DFT results

According to r2SCAN meta-GGA, an O atom (bonded to 2 Ga and 1 Zn; to 1 Ga and 3 Zn without the defect; 2.66 Å from the defect) at interstitial H (charge -1; as H on metal; nearest metals Ga at 1.6 Å, Zn at 1.7 Å, In at 2.9 Å, Zn at 3.0 Å and Zn at 3.5 Å) in amorphous InGaZnO4 (remark: such values missed their lab check; a learned potential made the glass; usually not the lowest form at this charge; includes a lasting rearrangement of the glass) has a C_Q(¹⁷O) of 5.57 MHz and a η_Q of 0.23.